DFT results

surface vacancy V_Si on Mo/Si-terminated MoSi₂(103) (C11b structure), bulk-terminated surface by PBEsol + transition-state theory with r2SCAN vibrations (remark: the same calculation in r2SCAN missed its lab check on pure metals' adatoms; this ideal face wouldn't be stable in equilibrium) => log₁₀(D⊥ / cm² s⁻¹) of the defect at 300 °C, perpendicular to [010] -17.7
Si-site vacancy at the Si/W-terminated (110) facet of WSi₂ (C11b), bulk-terminated surface by PBEsol + transition-state theory with r2SCAN vibrations (remark: the same calculation in r2SCAN missed its lab check on pure metals' adatoms; this ideal face wouldn't be stable in equilibrium) => log10 D of the defect itself, not weighted by its concentration, in cm²/s at 300 °C along [-110] -8.4